DFT results

Ti2Sn3S6Se4 [No. 12], nanosheet, 1 layer by HSE03 => calculated E_gap 0.00 eV